| crystal | space group | functional | remark | result | observed |
|---|---|---|---|---|---|
| CoMgF6 | R-3 | HSE06 | - | theoretical E_g^dir 3.06 eV; density 3.09 g cm⁻³; energy relative to the most stable decomposition products 54 meV atom⁻¹ | - |
| Co3(P2O7)2 | P21/c | r2SCAN+U | - | theoretical E_g^dir 0.21 eV | - |
| LuPrO3 | Pnma | HSE06 | 4f levels left out | theoretical E_g^dir 6.22 eV | - |
| bismuth telluroiodide | P3m1 | HSE06 | - | theoretical E_g^dir 1.76 eV | BiTeI (P-3m1): band gap 0.38 eV |